(010) monoclinic TiScLa2O6 surface [P21/c, no. 14], slab thickness = 5.7 Å | HSEsol (remark: doubtful: this k-mesh is coarse for a metal) | VBM depth below vacuum: 3.40 eV
Rb2NaScBr6 [I4/m], neutral H interstitial, 30-atom cell | LDA | net μ_spin per cell: 1 μ_B | largest single-site spin moment (m_max): 0.618 μ_B